DFT results

Y2Cd3Si2 (C2/m) was studied in r2SCAN, where its ρ_calc equals 6.315 g/cc, its mean NN distance equals 2.698 Å, its a-axis length equals 10.47 Å, its cell length b equals 4.239 Å, its cell parameter along the c axis equals 6.833 Å and its lattice angle β of the conventional cell equals 97.78 deg.

Within PBEsol, Mn3Al2Ge (Cmmm) is found to have a bulk modulus B of 154 GPa.